Calculated properties

We ran DFT (PBE) on VMoN2 (P-6m2) and found that its N(E) within ~0.2 eV of E_F is 0.623 states/eV per atom.
When hexagonal close-packed Ir (P = 5 GPa) is calculated with WC, the N(E) within ~0.2 eV of E_F is 1.153 states/eV per atom.
We ran DFT (PBEsol) on PtSn4 (Ccce) (+2% biaxial strain in the (001) plane, other dimensions held) and found that its N(E) within ~0.2 eV of E_F is 0.351 states/eV per atom, its strain energy is 8.866 meV atom⁻¹ and its average in-plane stress (σ_xx + σ_yy)/2 (tensile > 0) is 2.920 GPa.
When ZrV3N4 (Cmmm) is calculated with DFT (PBE) (remark: not the ground state; doubtful), the N(E) within ~0.2 eV of E_F is 0.699 states/eV per atom, the degree of spin polarisation around E_F is 33.30 % and the maximum spin magnetic moment on a single atom is 0.764 μB.
We ran DFT (PBEsol) on ZrHfTi2Si4 (Pmmm) and found that its N(E) within ~0.2 eV of E_F is 0.506 states/eV per atom.
We ran DFT (r2SCAN) on alpha-Fe and found that its N(E) within ~0.2 eV of E_F is 0.751 states/eV per atom, its average band velocity magnitude at E_F is 4.435 10⁵ m/s, its degree of spin polarisation around E_F is -67.49 % and its maximum spin magnetic moment on a single atom is 2.715 μB. Experiment gives it an ordered moment of 2.2 μB (bcc, for Fe, 0 K, neutron diffraction).
We ran DFT (LDA) on CoCuO4 (Amm2) and found that its N(E) within ~0.2 eV of E_F is 0.746 states/eV per atom.
When Ni3Cu3Sn2 (Pmm2) (P = 6 GPa) is calculated with WC, the N(E) within ~0.2 eV of E_F is 0.514 states/eV per atom.
When CuIn (Pm-3m) is calculated with DFT (PBE), the N(E) within ~0.2 eV of E_F is 0.411 states/eV per atom and the average band velocity magnitude at E_F is 10.86 10⁵ m/s.
We ran DFT (PBEsol) on a two-dimensional (2D) nanosheet of TaVSe2S2 (lattice fixed to that of TaSnSe2S2) and found that its N(E) within ~0.2 eV of E_F is 0.644 states/eV per atom, its degree of spin polarisation around E_F is 86.45 % and its maximum spin magnetic moment on a single atom is 1.686 μB.
We ran DFT (PBEsol) on MnZn3 (P63/mmc) (ε_[1-100] = +1%, uniaxial) and found that its N(E) within ~0.2 eV of E_F is 0.425 states/eV per atom, its degree of spin polarisation around E_F is -19.34 %, its maximum spin magnetic moment on a single atom is 3.020 μB, its strain energy is 0.460 meV atom⁻¹ and its uniaxial tensile stress (negative in compression) is 1.077 GPa. Measurements on unstrained MnZn3 (α) find an ordered moment of 2.5 μB (for Mn, neutron diffraction).
We ran DFT (r2SCAN) on Hg3SnS2Te2 (P4/mmm) and found that its N(E) within ~0.2 eV of E_F is 0.352 states/eV per atom.
When Cr2AlNbSe6 (R3) (biaxially strained by +1.5% in the (0001) plane) is calculated with DFT (PBE), the N(E) within ~0.2 eV of E_F is 0.315 states/eV per atom, the degree of spin polarisation around E_F is -58.27 % and the maximum spin magnetic moment on a single atom is 3.117 μB.
We ran DFT (PBE) on MoWO5 (Amm2) and found that its N(E) within ~0.2 eV of E_F is 0.317 states/eV per atom.
When Ni2PdIn3 (Cmmm) (+1% biaxial strain in the (001) plane) is calculated with WC, the N(E) within ~0.2 eV of E_F is 0.521 states/eV per atom, the strain energy is 2.970 meV atom⁻¹ and the average in-plane stress (σ_xx + σ_yy)/2 (tensile > 0) is 2.361 GPa.
We ran DFT (r2SCAN) on Ti2NbN3 (P-3m1) and found that its N(E) within ~0.2 eV of E_F is 0.438 states/eV per atom.
We ran DFT (PBEsol) on Nb2W5 (C2/m) ((010) biaxial strain, ε_∥ = -1.5%, ε_⊥ = 0) and found that its N(E) within ~0.2 eV of E_F is 0.417 states/eV per atom, its strain energy is 16.01 meV atom⁻¹ and its average in-plane stress (σ_xx + σ_yy)/2 (tensile > 0) is -10.50 GPa.
When Mg2AsH (P4/mmm) is calculated with DFT (PBEsol), the N(E) within ~0.2 eV of E_F is 0.085 states/eV per atom, the arithmetic mean of the Voigt and Reuss shear moduli is 40.68 GPa, the VRH-averaged elastic modulus E is 100.0 GPa, the C11 is 116.8 GPa, the C12 is 44.95 GPa and the C13 is 18.79 GPa.
We ran DFT (PBE) on Co2Ag2Al3 (Cm) (ε_[001] = -2%, uniaxial) and found that its N(E) within ~0.2 eV of E_F is 0.507 states/eV per atom, its strain energy is 2.293 meV atom⁻¹ and its uniaxial tensile stress (negative in compression) is -2.474 GPa.
When B2 CoAl (ε = +2% along [111], all other strain components zero) is calculated with LDA (VWN), the N(E) within ~0.2 eV of E_F is 0.480 states/eV per atom and the average band velocity magnitude at E_F is 3.047 10⁵ m/s.
When MoCoSi4 (R-3m) is calculated with DFT (PBEsol), the N(E) within ~0.2 eV of E_F is 0.419 states/eV per atom.
When Fe2Co4TlGa (R-3m) is calculated with DFT (PBE) (remark: doubtful), the N(E) within ~0.2 eV of E_F is 0.359 states/eV per atom and the degree of spin polarisation around E_F is 21.53 %.
When Re2AgIn (P4/mmm) is calculated with DFT (PBEsol), the N(E) within ~0.2 eV of E_F is 1.084 states/eV per atom and the average band velocity magnitude at E_F is 4.112 10⁵ m/s.
We ran DFT (LDA) on VIr3 (Pm-3m) and found that its N(E) within ~0.2 eV of E_F is 0.565 states/eV per atom and its average band velocity magnitude at E_F is 4.743 10⁵ m/s.